Simulation summary

1. amorphous InGaZnO4 of low density (4.75 g/cm³), O atom (bonded to 1 In, 1 Ga and 1 Zn; 3.92 Å from the defect) (the higher in shift of 2 such) at interstitial H (charge +1; as a hydroxyl; nearest metals Zn at 2.5 Å, Ga at 2.6 Å, Zn at 2.6 Å, In at 2.6 Å and In at 2.8 Å): r2SCAN (remark: not checked against measurements; a learned potential made the glass; without the cell's charged background, about 0.2 eV higher per unit of positive charge; with the core hole its sign may differ) initial-state O 1s binding-energy shift (relative to its element's mean in the defect-free film) -0.12 eV, initial-state O 1s binding-energy shift (relative to the same atom without the defect) -0.02 eV